Within r²SCAN shifted to the HSE06 gap, orthorhombic V2KSbO8 in Pnma is found to have a threshold energy for direct absorption of 1 per micrometer of 4.81 eV, a calculated absorption threshold measured from the band-gap energy of 0.23 eV, a threshold energy for direct absorption of 10 per micrometer of 5.05 eV, a direct-transition absorption coefficient α(589 nm) of 0.00 per μm and a photovoltaic efficiency limit of a 0.5 μm film from direct optical transitions of 0.0 %. Within r²SCAN+rVV10 shifted to the HSE06 gap, monoclinic Ca2SrBaCl8 in P2/m is found to have a threshold energy for direct absorption of 1 per micrometer of 6.86 eV, a calculated absorption threshold measured from the band-gap energy of 0.19 eV, a threshold energy for direct absorption of 10 per micrometer of 7.44 eV, a direct-transition absorption coefficient α(589 nm) of 0.00 per μm and a photovoltaic efficiency limit of a 0.5 μm film from direct optical transitions of 0.0 %. Within r²SCAN+rVV10 shifted to the HSE06 gap, RbCuCl3 in Pbcn is found to have a threshold energy for direct absorption of 1 per micrometer of 2.77 eV, a calculated absorption threshold measured from the band-gap energy of 0.01 eV, a threshold energy for direct absorption of 10 per micrometer of 2.87 eV, a direct-transition absorption coefficient α(589 nm) of 0.00 per μm and a photovoltaic efficiency limit of a 0.5 μm film from direct optical transitions of 7.3 %. triclinic C22H32CuF2N4O6 in P-1 was studied in r²SCAN+rVV10 shifted to the HSE06 gap, where its threshold energy for direct absorption of 1 per micrometer equals 5.55 eV, its calculated absorption threshold measured from the band-gap energy equals 1.61 eV, its threshold energy for direct absorption of 10 per micrometer equals 6.47 eV, its direct-transition absorption coefficient α(589 nm) equals 0.00 per μm and its photovoltaic efficiency limit of a 0.5 μm film from direct optical transitions equals 0.0 %. monoclinic SrMo2O12P2 in P2_1/c was studied in r²SCAN shifted to the HSE06 gap, where its threshold energy for direct absorption of 1 per micrometer equals 4.29 eV, its calculated absorption threshold measured from the band-gap energy equals 0.10 eV, its threshold energy for direct absorption of 10 per micrometer equals 4.77 eV, its direct-transition absorption coefficient α(589 nm) equals 0.00 per μm and its photovoltaic efficiency limit of a 0.5 μm film from direct optical transitions equals 0.0 %. Within r²SCAN+U shifted to the HSE06 gap, BaZnMoF7 in P21/c is found to have a threshold energy for direct absorption of 1 per micrometer of 5.17 eV, a calculated absorption threshold measured from the band-gap energy of 0.63 eV, a threshold energy for direct absorption of 10 per micrometer of 7.53 eV, a direct-transition absorption coefficient α(589 nm) of 0.00 per μm and a photovoltaic efficiency limit of a 0.5 μm film from direct optical transitions of 0.0 %. Within r²SCAN shifted to the HSE06 gap, monoclinic Nb2Nd4Na2K2O13 in C2/c (remark: 4f levels left out) is found to have a threshold energy for direct absorption of 1 per micrometer of 5.52 eV, a calculated absorption threshold measured from the band-gap energy of 0.03 eV, a threshold energy for direct absorption of 10 per micrometer of 5.76 eV, a direct-transition absorption coefficient α(589 nm) of 0.00 per μm and a photovoltaic efficiency limit of a 0.5 μm film from direct optical transitions of 0.0 %. KBaPdF6 in Cm was studied in r²SCAN shifted to the HSE06 gap, where its threshold energy for direct absorption of 1 per micrometer equals 3.42 eV, its calculated absorption threshold measured from the band-gap energy equals 0.52 eV, its threshold energy for direct absorption of 10 per micrometer equals 3.45 eV, its direct-transition absorption coefficient α(589 nm) equals 0.00 per μm and its photovoltaic efficiency limit of a 0.5 μm film from direct optical transitions equals 1.6 %. Within r²SCAN+rVV10 shifted to the HSE06 gap, monoclinic C14H9BrN4O in C2/m is found to have a threshold energy for direct absorption of 1 per micrometer of 3.79 eV, a calculated absorption threshold measured from the band-gap energy of 0.14 eV, a threshold energy for direct absorption of 10 per micrometer of 3.83 eV, a direct-transition absorption coefficient α(589 nm) of 0.00 per μm and a photovoltaic efficiency limit of a 0.5 μm film from direct optical transitions of 0.4 %. Ca2SeBr2 in P-3m1 was studied in r²SCAN+rVV10 shifted to the HSE06 gap, where its threshold energy for direct absorption of 1 per micrometer equals 4.90 eV, its calculated absorption threshold measured from the band-gap energy equals 0.66 eV, its threshold energy for direct absorption of 10 per micrometer equals 4.98 eV, its direct-transition absorption coefficient α(589 nm) equals 0.00 per μm and its photovoltaic efficiency limit of a 0.5 μm film from direct optical transitions equals 0.0 %. rhombohedral BiTlLi2Cl6 in R-3 was studied in r²SCAN shifted to the HSE06 gap + spin-orbit coupling, where its threshold energy for direct absorption of 1 per micrometer equals 3.10 eV, its calculated absorption threshold measured from the band-gap energy equals 0.03 eV, its threshold energy for direct absorption of 10 per micrometer equals 3.63 eV, its direct-transition absorption coefficient α(589 nm) equals 0.00 per μm and its photovoltaic efficiency limit of a 0.5 μm film from direct optical transitions equals 3.4 %. Within r²SCAN+rVV10 shifted to the HSE06 gap, orthorhombic ZnYTlSe3 in Cmcm is found to have a threshold energy for direct absorption of 1 per micrometer of 2.84 eV, a calculated absorption threshold measured from the band-gap energy of 0.12 eV, a threshold energy for direct absorption of 10 per micrometer of 3.34 eV, a direct-transition absorption coefficient α(589 nm) of 0.00 per μm and a photovoltaic efficiency limit of a 0.5 μm film from direct optical transitions of 6.2 %.